Formula  Space group  Case  Theory  Result
Ti2MoFe6  R-3m  double counting: fixed, bands: pbesol, kelvin: 600  PBEsol+DMFT at 600 K with a fixed double counting, paramagnetic  DMFT spectral gap in the paramagnetic state 0.0 eV; correlation-induced mass enhancement calculated with DMFT 1.99; electronic specific heat coefficient γ per formula unit from dynamical mean-field theory 76.7 mJ/(mol K²); largest long-lived local moment of the paramagnet along a single axis from dynamical mean-field theory 0.96 Bohr magnetons; largest instantaneous local magnetic moment along one axis from DMFT 2.04 Bohr magnetons
tetragonal titanium vanadium nitride Ti<sub>4</sub>VN<sub>4</sub>  I4/m, #87  compare: mixture  PBEsol  PBEsol equilibrium volume 9.98 Å^3/atom; E<sub>f</sub> (PBEsol) -1.716 eV atom⁻¹; largest atomic magnetic moment calculated with the PBEsol functional 0.00 Bohr magnetons
trigonal cobalt pyroarsenate  P-31m, #162  -  r2SCAN+U  formation energy per atom -1.4 eV atom⁻¹
hexagonal sodium rhodium niobium oxide NaRh<sub>2</sub>NbO<sub>6</sub>  P6<sub>3</sub>/m, #176  -  r2SCAN  volume 11 Å^3/atom